DFT results

formula	symmetry	system	theory	result
MgCaBa	I4mm	-	DFT-LDA	ΔE_f 0.0 eV/atom
BaAg2TiF8	P2/m	at 8 GPa	r2SCAN meta-GGA	distance from Ba to its farthest first-shell neighbor 2.716 Å; volumetric change -14.18 %